## amorphous InGaZnO4 quenched at 270 K/ps, O atom (neighbours Ga at 1.88 Å (which has 4 O), Zn at 2.02 Å (4 O), Zn at 2.07 Å (4 O), In at 2.35 Å (5 O); 2.53 Å from the defect) at interstitial H (charge -1; as H on metal; nearest metals Zn at 1.6 Å, In at 1.8 Å, Ga at 2.5 Å, Zn at 3.0 Å and In at 3.2 Å)
DFT-r2SCAN results
remark: not checked against measurements; a learned potential made the glass; usually not the lowest form at this charge; without the cell's charged background, about 0.2 eV higher per unit of positive charge; with the core hole its sign may differ
ΔE_B(O 1s, initial state) with respect to the pristine-film O average: 0.34 eV
initial-state O 1s core-level binding energy shift relative to the same atom in the defect-free structure: -0.51 eV